Computed values

r2SCAN gives a (021) slab of Co$_3$NiAlSi$_3$ [P1] (remark: on the CoSi side of (021), next to Al and Co) a dissociative chemisorption energy of CH$_4$ with fragments on neighbouring sites at the r²SCAN level of -0.26 eV.

a learned potential, on a structure that the potential relaxed and DFT didn't predicts that LiRh$_4$InGa$_4$ [P4/m] has a volume after relaxation with a machine-learning interatomic potential instead of DFT of 14.47 Å³/atom, a MLIP formation energy (MLIP-relaxed structure, no DFT relaxation) of -0.658 eV per atom and a MLIP energy above competing phases (MLIP-relaxed structure, no DFT relaxation) of 32 meV per atom.